## trigonal Sn2SSe3 (#164)
DFT-LDA results
calculated electronic band gap: 0.54 eV